Calculated properties

Cu2VGaO4 (space group P-6m2, #187), on the lattice of Cu2AlGaO4 / r²SCAN / average nearest-neighbor distance 1.850 Å / mean distance d_avg of the 6 nearest atoms from the V site 1.984 Å
SrNiPb2 (space group Cmcm) / r²SCAN / volume 26.7 Å³/atom